Computed values

Compound & Symmetry & Theory & Remark & Result \\
\hline
CoS$_{2}$Ti & No. 162 & WC & doubtful: it includes the strain energy of another functional's geometry & energy relative to the composition-weighted average of TiS and CoS in their P63/mmc forms 123.4 meV per atom \\
B19 NbPt & - & LDA & - & E$_{form}$ -0.68 eV per atom \\